Simulation summary

Calculations on a Ga atom (neighbours O at 1.86, 1.86, 1.89 and 2.19 Å; H at 1.74 Å; nearest metal Zn at 3.03 Å; 1.74 Å from the defect) at an O vacancy holding one H (charge 0; as H on metal; the missing O was bonded to 2 In and 1 Zn; nearest metals In at 2.0 Å, In at 2.0 Å, Zn at 2.2 Å, Ga at 2.9 Å and Ga at 3.0 Å) in amorphous InGaZnO4 with HSE06 on r2SCAN geometries (remark: not checked against measurements; a learned potential made the glass; it may ionize in a larger cell; this method's Ga and In couplings were 30 to 70% too small in two measured radicals; the isotropic part lacks core polarization; this form is never the stable one in HSE06) yield a Ga-69 isotropic HFCC of 67.1 MHz, a smallest-magnitude ⁶⁹Ga A-tensor principal value of 59.4 MHz, a ⁶⁹Ga hyperfine principal value (intermediate in magnitude) of 59.9 MHz and a largest-magnitude ⁶⁹Ga A-tensor principal component of 82.1 MHz.
Calculations on a single Sn adatom on bare β-Si3N4(0001) with r2SCAN+rVV10 (remark: the surface is metastable, as it has a lower form) yield a distance to the closest N atom at the energetically most favorable site of 2.42 angstrom, an adatom height at the lowest-energy site, relative to the outermost atom of the clean surface of 1.20 angstrom, a QTAIM (Bader) charge at the minimum-energy site of 0.84 e and a size of the adatom's Hirshfeld spin moment at its lowest-energy binding site of 0.00 μB.
With r²SCAN, we obtain for Ge-substituted diamond (Fd-3m, Ge/(Ge+C) = 3.12%, Ge content 5.5×10²¹ cm⁻³) (ordered array of charge-neutral dopants, undoped r2SCAN cell parameters, dopant point group -43m) (remark: not checked against measurements) an average bond length around Ge of 1.766 angstrom, a Ge offset from the regular lattice position of 0.00 angstrom and a ⟨d_NN⟩ of the replaced atom in the pure host of 1.541 angstrom.
Calculations on Mo((CH3)3CN)2Cl2* -> Mo((CH3)3CN)2Cl* + Cl* on Mo(110) with 14.3×10¹⁴ Zn cm⁻² preadsorbed (1.75 nm² surface supercell) with optB88-vdW//rev-vdW-DF2 (remark: the same calculation in rev-vdW-DF2 missed its lab check on clean surfaces' barriers; the clean surface's value is doubtful) yield a transition-state destabilisation relative to the clean surface, both energies referenced to the gas (positive = less stable) of 3.73 eV.
With r²SCAN, we obtain for an O atom (bonded to 2 In and 2 Zn; 2.86 Å from the defect) at an O vacancy holding two H (charge +2; as one H on metal and a hydroxyl; the missing O was bonded to 4 Zn; nearest metals Zn at 1.9 Å, Zn at 1.9 Å, Zn at 2.0 Å, Zn at 2.0 Å and Ga at 3.6 Å) in amorphous InGaZnO_x (In/Ga/Zn molar ratio 5/1/6) (remark: such values missed their lab check; a learned potential made the glass; the sign means little, as η is near 1) a C_Q(¹⁷O) of 4.25 MHz and an asymmetry parameter η of the electric field gradient tensor of 0.99.
Calculations on a Cl atom (in C2H6ClSi; bonded to Si, and to Ti of the surface) of reacted SiMe2Cl2 (split into C2H6ClSi (on Si and Ti) and Cl (on Ti)) on bare C54-TiSi2(001) (coverage 0.64 per nm²) with r2SCAN on r2SCAN+rVV10 geometries (remark: the thin slab distorts; the surface is metastable, as it has a lower form; other products may be lower) yield an atoms-in-molecules (AIM) charge on Cl in the ground state of -0.77 e, a QTAIM charge of Cl in the presence of the core hole, including the hole's charge of -0.10 e and a gain in QTAIM electron population of the adsorbate due to the core hole (exaggerates the charge transfer) of 0.56.
Calculations on an O atom (of a hydroxyl; neighbours In at 2.20 Å (which has 6 O), In at 2.24 Å (5 O), In at 2.26 Å (5 O); H at 0.980 Å; 0.98 Å from the defect) at interstitial H (charge +1; as a hydroxyl; nearest metals Zn at 2.5 Å, Ga at 2.6 Å, In at 2.6 Å, In at 2.7 Å and In at 2.7 Å) in amorphous InGaZnO_x (In/Ga/Zn molar ratio 2/3/1) (smeared by 1 eV, energy axis anchored to the peak position measured for ZnO) with LAK with a full core hole on r2SCAN geometries (remark: such values missed their lab check; a learned potential made the glass) yield an O K-edge XANES onset energy at σ = 0.25 Mb of 533.63 eV, an O K-edge XAS centroid (528–548 eV) of 539.27 eV, an O K-edge XANES peak energy (peak 1 of 2) of 535.4 eV and an O K-edge XAS peak position (peak 2 of 2) of 539.1 eV.
Calculations on a complex of interstitial lithium and boron replacing silicon in alpha-quartz silicon dioxide (charge -1, spin 1/2, about C1 symmetry, nucleus: O with 2 Si at 1.60 to 1.75 Å and 1 Li at 2.09 Å, 1.75 Å from the atom with the most spin) with PBEsol on HSE06 geometries (remark: this charge is never the stable one) yield a ¹⁷O isotropic hyperfine coupling constant of -197 MHz, an anisotropic ¹⁷O hyperfine coupling constant b (A∥ = a + 2b) of -13.1 MHz, a C_Q(¹⁷O) of -4.53 MHz and a site spin magnetisation (Voronoi-cell integration) of 0.108 electrons.